Al solute atom at an Ti lattice site near the I2 SF on (0001) of Ti (space group P6_3/mmc) was studied in r²SCAN (remark: this method missed its lab check; this method probably overstates the magnetism), where its Δγ per 1% of sites (dilute random solution estimate) equals -16.1 mJ/m².
Substitutional Sb on the N site at the (111) intrinsic stacking fault in AlN (space group F-43m) (in the q = 0 charge state) was studied in r²SCAN (VASP) (remark: not checked against measurements; no larger than its uncertainty), where its change in the fault energy per 1% of sites (of the N sites, estimated for a dilute random solution) equals 0.3 mJ/m².